Calculated properties

| crystal | symmetry | case | theory | result |
|---|---|---|---|---|
| ordered Si0.5Ge2.5P4 | Pm, No. 6 | - | PBE | density 3.256 g cm⁻³; ⟨d_NN⟩ 2.329 Å; lattice parameter a 9.881 Å; unit-cell parameter b 3.801 Å; lattice constant c 9.948 Å; angle between the a and c axes of the conventional cell 119.3 deg |
| NaCl-type ZnS | - | - | PBE | E − E(P63mc, form 1) 314.8 meV atom⁻¹ |
| Ba2BiTaO6 | I4/m, No. 87 | uniaxial [001] strain of +1.2% | PET-OMAD-S (machine-learned potential) | strain energy 1.454 meV atom⁻¹; applied uniaxial stress (σ > 0 for tension) 2.462 GPa |
| ordered SnS1.5Se0.5 | - | two-dimensional (2D) nanosheet | PBEsol | lattice parameter a 3.687 Å; unit-cell parameter b 6.376 Å; ⟨d_NN⟩ 2.592 Å; vertical distance between the top and bottom atoms 3.095 Å; distance from selenium to the closest atom in its first coordination shell 2.682 Å; longest Se–X distance (X = first-shell neighbor) 2.685 Å |